First-principles data

formula; symmetry; functional; result
FrPu2Cl7; #65; r²SCAN+U; "field gradient Vzz (Fr) -9.73 ×10²¹ V/m²; field gradient's asymmetry (Fr) 0.72"
LaScS3; #62; r²SCAN; "gap slope with pressure -14.4 meV/GPa; calculated gap slope with log volume 1.09 eV; calculated least direct gap slope with log volume 1.09 eV; hydrostatic bulk modulus 75.8 GPa"